Simulation summary

At the r2SCAN level, the (1 1 0) facet of Ba-Zn-Ga compound Ba$_5$Zn$_4$Ga [P4/mmm] (5.6 Å slab) shows a mean distance to the nearest neighbour of 3.256 Å, a distance between the film's outermost nuclei of 3.245 Å and a shortest distance between two atoms of 3.228 Å.